DFT results

rev-vdW-DF2 run on bare α-Al2O3(0001), ordered monolayer of the thiol C12H26S (R-SH → RS* + H*, R = dodecyl, H* on a surface anion), 3.41 molecules per nm², 2 per cell (remark: this kind of calculation missed its lab check; such tilts were far too large) finished: tail tilt ⟨θ⟩ from the surface normal = 53 deg
HSE06 on r2SCAN+rVV10 geometries run on Ca-substituted polar orthorhombic HfO2 with Ca on 3.12% of cation sites and 1.56% of the O sites vacant to compensate it, -3% biaxial strain relative to the polar phase's (111) plane, lowest-energy orientation for this phase, one Hf31CaO63 SQS cell (remark: not checked against measurements) finished: HOMO energy relative to the polar Pca2_1 film, anion-aligned = 0.00 eV, conduction-band-minimum shift from the polar Pca21 film's value, anion-aligned = -0.02 eV
r²SCAN run on cubic RuSi in Pm-3m, S interstitial defect (S_i), in equilibrium with S2 at 1 bar, compound phases excluded (remark: not checked against measurements; the small cell strains the interstitial, raising its energy) finished: log₁₀ solubility of S (S/host atomic ratio) at 100 °C = -87.4, log₁₀ solubility of S (S/host atomic ratio) at 400 °C = -50.4, log₁₀ solubility of S (S/host atomic ratio) at 800 °C = -33.2
ωB97M-V/SMD//B3LYP-D4 run on the third transition state in the aqueous cleavage of the Si-N bond of Si(NH2)3-NH2 (a cluster model of silicon nitride) by water (helped by H2PO4⁻), 3 further explicit waters, etchant at 1 mol/L, associative path; at this point: Si-O forms finished: WBI(Si–N_leaving) = 0.45, intrinsic atomic orbital (IAO) charge on the Si center = 1.71 e, IAO atomic charge on the departing N atom = -0.76 e, Si-O WBO (bond being formed) = 0.23
RPBE + transition-state theory with r2SCAN vibrations run on orthorhombic Ni5Al3 in Cmmm, Ni-rich by 0.2 at.%, lattice parameter a smaller than b (remark: the same calculation in r2SCAN missed its lab check on diffusion in compounds; a lower path may exist) finished: diffusion activation energy Q of Ni along [100] for net transport, not tracer diffusion, at 300 °C = 2.29 eV, base-10 logarithm of the net-transport diffusion coefficient of nickel along [100], as distinct from its tracer value, in cm²/s at 100 °C = -31.9, base-10 logarithm of the net-transport diffusion coefficient of nickel along [100], as distinct from its tracer value, in cm²/s at 300 °C = -21.1, base-10 logarithm of the net-transport diffusion coefficient of nickel along [100], as distinct from its tracer value, in cm²/s at 400 °C = -18.1
r2SCAN-D4/SMD//B3LYP-D4 run on F⁻-induced Ge–Si bond scission in the SiGe model cluster Ge(SiH3)2(OH)-SiH3 in water, 3 additional explicit water molecules, 1 M etchant, direct pathway without an adduct, not the lowest path found (remark: this method missed its lab check; rough, as a constrained structure stands in for a saddle; ωB97M-V's barriers for Ge and SiGe are far above those from measured etch rates) finished: overall free-energy barrier ΔG‡ (25 °C, largest climb from the reactants or any earlier minimum) = 145.5 kJ mol⁻¹
r²SCAN run on amorphous InGaZnO4 of low density (5.24 g/cm³), Zn atom (bonded to 4 O; 3.86 Å from the defect) at an O vacancy holding one H (charge -1; as H on metal; the missing O was bonded to 2 In and 2 Zn; nearest metals In at 1.5 Å, In at 2.1 Å, Zn at 2.5 Å, Zn at 2.6 Å and Ga at 3.9 Å) (remark: such values missed their lab check; a learned potential made the glass; metals trap two of the electrons, and in HSE06 such forms are almost never as stable as charge +1) finished: ⁶⁷Zn quadrupole coupling C_Q (eQV_zz/h) = -8.4 MHz, electric field gradient asymmetry parameter = 0.22
r2SCAN+rVV10 run on Si(OEt)4 adsorbed on Si(100)-(2×1), with one OH and one H on each dimer, and every OH on the same side of the row, molecular adsorbate, areal density 0.85 nm⁻² finished: length of the shortest O-H···O H-bond, measured from the surface H atom to the acceptor = 1.75 angstrom, largest change in carbon-oxygen bond length on adsorption = 0.021 angstrom, largest change in silicon-oxygen bond length on adsorption = 0.010 angstrom